First-principles data

Na2Ag2Cl3Br (space group P4/mmm) was studied in DFT (r2SCAN), where its average electronic part of the relative permittivity equals 3.553 and its long-wavelength refractive index n_∞ averaged over polarisation directions equals 1.885.

Li₅NaO₆ (space group Cm) was studied in r²SCAN+D3(BJ), where its average electronic part of the relative permittivity equals 2.627 and its long-wavelength refractive index n_∞ averaged over polarisation directions equals 1.621.

AgLiF₂ (space group P6₃/mmc) was studied in HLE16, where its average electronic part of the relative permittivity equals 2.406, its long-wavelength refractive index n_∞ averaged over polarisation directions equals 1.551 and its birefringence (n_e − n_o) equals -0.006.

SnInSrH (space group P3m1) was studied in DFT-PBEsol (remark: doubtful), where its average electronic part of the relative permittivity equals 18.57 and its long-wavelength refractive index n_∞ averaged over polarisation directions equals 4.309.